At the r2SCAN-D4//ωB97X-D3(BJ) level, the electron-induced ion-pair dissociation of gaseous CoF(CO) into CO⁺ and CoF⁻ (remark: not checked against measurements) shows a minimum energy thermochemically required for the reaction at 0 K of 14.78 eV. At the PBE0-D3(BJ)//ωB97X-D3(BJ) level, the gas-phase electron-impact dissociative ionization e + Re(O)H → ReO⁺ + H + 2e (remark: not checked against measurements; a ground state's spin is unsure) shows a minimum energy thermochemically required for the reaction at 0 K of 11.59 eV. At the PBE0-D3(BJ)//ωB97X-D3(BJ) level, the gas-phase dissociative electron attachment e⁻ + TeCl(OEt) → TeCl + OEt⁻ (remark: not checked against measurements) shows a minimum energy thermochemically required for the reaction at 0 K of 0.61 eV. According to r2SCAN-D4//ωB97X-D3(BJ), the gas-phase dissociative electron attachment e⁻ + SiMe(SH) → SiMe⁻ + SH (remark: not checked against measurements) has a minimum energy thermochemically required for the reaction at 0 K of 2.75 eV. At the B2GP-PLYP-D3(BJ)//ωB97X-D3(BJ) level, the gas-phase dissociative electron attachment e⁻ + ZrOF2 → ZrOF⁻ + F (remark: not checked against measurements) shows a minimum energy thermochemically required for the reaction at 0 K of 5.01 eV. At the PBE0-D3(BJ)//ωB97X-D3(BJ) level, the gas-phase dissociative ionization e⁻ + Ge(OH)(dmamp) → Ge(dmamp)⁺ + OH + 2 e⁻ (dmamp: 1-dimethylamino-2-methyl-2-propoxo) (remark: not checked against measurements) shows a minimum energy thermochemically required for the reaction at 0 K of 9.46 eV. According to B2GP-PLYP-D3(BJ)//ωB97X-D3(BJ), the gas-phase dissociative ionization e⁻ + ZnEtCl → ZnCl + C2H5⁺ + 2 e⁻ (remark: not checked against measurements) has a minimum energy thermochemically required for the reaction at 0 K of 10.98 eV. According to B2GP-PLYP-D3(BJ)//ωB97X-D3(BJ), ion-pair production in the gas phase (e + IrOCl₂ → IrCl₂⁺ + O⁻ + e) (remark: not checked against measurements) has a minimum energy thermochemically required for the reaction at 0 K of 13.10 eV. At the PBE0-D3(BJ)//ωB97X-D3(BJ) level, the gas-phase ion-pair formation e⁻ + AlH(NMe2) → AlH⁺ + NMe2⁻ + e⁻ (remark: not checked against measurements) shows a minimum energy thermochemically required for the reaction at 0 K of 10.25 eV. According to r2SCAN-D4//ωB97X-D3(BJ), the gas-phase dissociative ionization e⁻ + Ru(allyl)2(cod) → Ru(allyl)(cod)⁺ + allyl + 2 e⁻ (cod: 1,5-cyclooctadiene) (remark: not checked against measurements) has a minimum energy thermochemically required for the reaction at 0 K of 8.36 eV. According to B2GP-PLYP-D3(BJ)//ωB97X-D3(BJ), the gas-phase dissociative ionization e⁻ + ZnMe(NHMe) → Zn(NHMe) + CH3⁺ + 2 e⁻ (remark: not checked against measurements) has a minimum energy thermochemically required for the reaction at 0 K of 12.95 eV. According to r2SCAN-D4//ωB97X-D3(BJ), the gas-phase reaction e + CH₂Cl → CH₂ + Cl⁺ + 2e (remark: not checked against measurements) has a minimum energy thermochemically required for the reaction at 0 K of 17.07 eV.